Simulation summary

With DD-r²SCANH, we obtain for Sn-site Ga (Ga_{Sn}) in K2SrSnBr6 [R3, rhombohedral] (1 in every 4 substituted) (remark: doubtful) a calculated widest gap in the density of states around E_F of 2.239 eV.

Calculations on Hf2PSe [R3m] with PBEsol yield an E_f of -1.25 eV per atom.

Calculations on a two-dimensional (2D) nanosheet of In2Sb4Se4Te5 [Cm, monoclinic] (2-layer slab) with HSE06+D3(BJ) yield an electron affinity (EA) of 4.79 eV.

Calculations on the (010) surface of CuZnGaSe3 [Cm] (4.0 Å film) with HSE06 yield a VBM depth below vacuum of 5.86 eV.

Calculations on Ni-site Al (Al_{Ni}) in RhNiP [P4/nmm, tetragonal] (1 in every 8 substituted) with r2SCAN yield a ΔE_sub of 1.66 eV.

With HSE06, we obtain for Fe2Al (100) [I4/mmm, tetragonal] (4.3 Å thick layer) (remark: doubtful: it includes the strain energy of another functional's geometry) a surface energy per unit area of 1.87 J m-2.

With r²SCAN+D3(BJ), we obtain for TiVO4 [I41md] an electronic density of states near the Fermi level (within about 0.4 eV) of 0.259 states/eV per atom, a spin polarisation of the electronic states near the Fermi level of 99.69 % and a largest local spin magnetic moment μ_spin of 0.881 μ_B.

With PBEsol, we obtain for RuCuAl [F-43m, cubic] a K_0 of 161 GPa.

Calculations on La4Ag2O (100) [I4/mmm, tetragonal] (12.4 Å thick layer) with HSEsol yield an electronic density of states near the Fermi level (within about 0.2 eV) of 0.876 states/eV per atom.

With r2SCAN, we obtain for Zr3PdCu2Al3 [P31m, trigonal] a cell length a of 6.586 angstrom and a c-axis length of 4.050 angstrom.

Calculations on LaNi2SnP [P4/nmm, tetragonal] with PBEsol yield an E_f of -0.81 eV per atom.

Calculations on the (11-20) surface of Pb5STe4 [R-3m] (9.0 Å film) with r2SCAN yield a VBM depth below vacuum of 4.92 eV.

Calculations on ordered Sn0.25Ge0.25Si0.5O2 [P1, triclinic] with PBEsol yield an E_f of -2.20 eV per atom.

With PET-OMAD-S (machine-learned potential), we obtain for a neutral La vacancy (V_{La}) (site 2 of 2) in La3TiPd12 [P4/mmm, tetragonal] (32-atom supercell, referenced to the pure elements) a ΔE_f of 4.50 eV.

Calculations on a neutral Hg vacancy (V_{Hg}) in ordered Mg0.5Hg0.5SnTe2 [P2/m, monoclinic] (32-atom supercell, referenced to the pure elements) with HSE06 (remark: doubtful: it includes the strain energy of another functional's geometry) yield a ΔE_f of 0.12 eV.

Calculations on YNiCuSi2 [I-4m2, tetragonal] with HSE06 yield an electronic density of states near the Fermi level (within about 0.2 eV) of 0.288 states/eV per atom.

Calculations on Si-site Bi (Bi_{Si}) in wurtz-stannite Ag2CdSiS4 (1 in every 4 substituted) with r2SCAN yield a total spin magnetic moment of the cell of 1 μ_B and a largest local spin magnetic moment μ_spin of 0.184 μ_B.

With rVV10, we obtain for Ru-site vanadium in L21 NbRu2Al (1 in every 16 substituted) (remark: doubtful: it includes the strain energy of another functional's geometry) a ΔE_sub of 1.25 eV.

With r²SCAN+rVV10, we obtain for a neutral O interstitial in In2GaN3 [Cc] (36-atom cell) a calculated widest gap in the density of states around E_F of 0.548 eV and a calculated electronic gap between occupied and empty levels of 0.548 eV.

With r2SCAN, we obtain for a neutral Au vacancy in ScNi2Au [P4/mmm] (32-atom cell, from the pure elements) (remark: doubtful) a ΔE_f of 2.12 eV.

With r²SCAN+SOC, we obtain for neutral interstitial Pt (Pt_{i}) in Ba2Pt3 [C2/c, monoclinic] (30 atoms per supercell) an electronic density of states near the Fermi level (within about 0.4 eV) of 0.339 states/eV per atom.

With LDA, we obtain for Cu14ZnSn [Amm2] an electronic density of states near the Fermi level (within about 0.4 eV) of 0.286 states/eV per atom.

Calculations on a neutral Te vacancy in ScTe [P4/nmm] (32-atom cell) with PBEsol yield an electronic density of states near the Fermi level (within about 0.4 eV) of 0.694 states/eV per atom.

With DD-r²SCANH, we obtain for O-site S (S_{O}) (next to 2 Cr, 1 Sc and 1 Zn) in ScZnCrO4 [Imma, orthorhombic] (1 in every 16 substituted) a calculated widest gap in the density of states around E_F of 4.587 eV, a calculated electronic gap between occupied and empty levels of 4.587 eV, a total spin magnetic moment of the cell of 0.000 μ_B and a largest local spin magnetic moment μ_spin of 2.571 μ_B.

With r²SCAN+SOC, we obtain for CaZnGe (11-20) [P63/mmc, hexagonal] (8.5 Å thick layer) a VBM depth below vacuum of 3.67 eV.

With HISS, we obtain for YbNi2P2 (100) [I4/mmm, tetragonal] (11.5 Å thick layer) (remark: doubtful) an electronic density of states near the Fermi level (within about 0.2 eV) of 0.280 states/eV per atom.

With HSE06, we obtain for the neutral F interstitial (F_{i}) in ordered Sc0.4In0.4Ga0.2N [Immm, orthorhombic] (30 atoms per supercell) a calculated widest gap in the density of states around E_F of 1.184 eV and a calculated electronic gap between occupied and empty levels of 0.000 eV.

Calculations on RhCo2Al4 [R-3m, rhombohedral] with r2SCAN yield an electronic density of states near the Fermi level (within about 0.2 eV) of 0.600 states/eV per atom.

With r2SCAN, we obtain for Mg2Tl (10-10) [P-62m, hexagonal] (21.1 Å thick layer) a surface energy per unit area of 0.63 J m-2.

Calculations on a neutral Sc vacancy (V_{Sc}) (13-fold site) in Sc3Ge2 [R-3, rhombohedral] (30-atom supercell, Sc-rich conditions) with BEEF-vdW (remark: doubtful: it includes the strain energy of another functional's geometry) yield a ΔE_f of 2.38 eV.

With r2SCAN, we obtain for C-site Si (Si_{C}) in Mo5Ge3C [P63/mcm, hexagonal] (1 in every 4 substituted) a cell length a of 7.422 angstrom, a c-axis length of 5.404 angstrom, an average distance from the impurity site to the 6 nearest atoms of 2.417 angstrom and a volumetric strain based on volume per atom of 2.094 %.

Calculations on Ta4MoCr [P4/mmm, tetragonal] with HSE06 yield a calculated E_g of 0.00 eV.